First-principles data

Compound	Symmetry	System	observed	Method	Remark	Result
tetragonal HfCoNiSi2	I-4m2	gallium substituting for silicon, 1 in 10	-	DFT-PBEsol	doubtful	total magnetic moment per cell 1.181 Bohr magnetons
β-zinc pyrovanadate	C2/m	-	-	DFT-PBEsol	-	heat of formation -2.06 eV/atom
β-silicon nitride	P6_3/m	carbon substituting for nitrogen (site 1 of 2), 1 in 24	-	DFT-PBEsol	-	length of lattice vector a 7.668 Å; c-axis lattice parameter 2.905 Å; mean dopant–neighbour distance over the 3 closest atoms 1.809 Å; per-atom volume change ΔV/V_0 0.950 %
trigonal ordered Al0.5Ga0.5P (11-20) surface	P3m1	5.8 Å film	-	DFT-PBE	-	average nearest-neighbor distance 2.348 Å; slab thickness d between the centres of the outermost atoms 4.254 Å; minimum interatomic distance 2.318 Å
monoclinic ScCu3In2O6	C2/m	neutral indium self-interstitial, 36-atom cell	-	DFT-PBEsol	-	maximum host-atom displacement 0.727 Å
rhombohedral ordered Ga0.8Al0.2P	R3m	-	-	PET-OMat-S (machine-learned potential)	-	modulus of rigidity (Hill average) 49.35 GPa; Hill-averaged Young's modulus 121.8 GPa
tetragonal Na4OBr2 (001) surface	I4/mmm	7.3 Å film	-	DFT (LDA)	-	surface energy γ 0.22 J m-2
TaWMo2Si8	Pmmm	-	-	DFT-r2SCAN	-	length of lattice vector a 3.215 Å; b-axis length 6.454 Å; c-axis lattice parameter 7.903 Å
Sn3Ge2SiN8	Imm2	Bi substituting for Ge, 1 in 4	-	SevenNet-l3i5 (machine-learned potential)	-	substitutional energy 2.66 eV
monoclinic ordered Ge0.5Si0.5O2 (001) surface	P2/c	4.7 Å film	-	DFT-r2SCAN	-	IP 8.33 eV
orthorhombic ordered Zr0.5Ti0.5Si	Pmc2_1	neutral titanium-on-zirconium antisite, 32-atom cell, from the pure elements	-	PET-MAD-S 1.6 (machine-learned potential)	-	formation enthalpy 0.40 eV
MoPt2-type VPt2 (001) surface	-	12.6 Å film	-	DFT-r2SCAN	-	E_vac − E_F 5.25 eV
tetragonal Zr2Ir (101) surface	I4/mcm	6.4 Å film	-	optB88-vdW	-	E_vac − E_F 3.50 eV
insoluble anhydrite (calcium sulphate)	-	(001) face, 14.0 Å film	-	r²SCAN+D3(BJ)	-	IP 7.47 eV
PbSb2O6	P-31m	-	-	DFT-PBE	-	bulk elastic modulus 93 GPa
monoclinic HfTiGe2Si2	C2	-	-	revPBE	-	electronic DOS in a window of about ±0.4 eV centered on the Fermi energy 0.337 states/eV per atom
orthorhombic ordered In0.4Al0.6As	Imm2	-	-	vdW-DF2	doubtful: the gap is so narrow that the bands may be crossed or inverted	theoretical band gap E_g 0.05 eV
zinc-blende ZnTe (110) surface	-	8.7 Å film	bulk ZnTe (F-43m): band gap = 2.3 eV (300 K)	HSE06@PBE	-	theoretical band gap E_g 2.53 eV
orthorhombic ordered NiGe0.5Si0.5	Pmc2_1	-	-	DFT-PBE	-	length of lattice vector a 3.450 Å; b-axis length 5.732 Å; c-axis lattice parameter 5.249 Å; theoretical density 6.978 g/cm3; average nearest-neighbor distance 2.317 Å; minimum interatomic distance 2.289 Å
orthorhombic ordered K0.6Na0.4Cl (100) surface	Immm	6.2 Å film	-	DFT-PBEsol	-	surface energy γ 0.31 J m-2
Ag	Fm-3m	(110) surface, 7.1 Å film	Ag (Fm-3m): mean surface energy = 1.13 J/m²	revPBE+D3(BJ)	doubtful: it includes the strain energy of another functional's geometry	surface energy γ 1.93 J m-2
trigonal MgSn2Br6	P-31m	-	-	PET-OMAD-S (machine-learned potential)	without LO-TO splitting	highest-frequency Γ mode without LO–TO splitting 204 cm^-1
ferroelectric orthorhombic zirconium dioxide (010) surface	-	15.3 Å film	-	DFT-r2SCAN	-	IP 7.32 eV
monoclinic Ba3HfTi2O9	Cm	neutral oxygen vacancy (site 1 of 6), 30-atom cell	-	DFT-PBEsol	-	mean radial displacement of the defect's first coordination shell (positive outward) 0.190 Å; maximum host-atom displacement 0.217 Å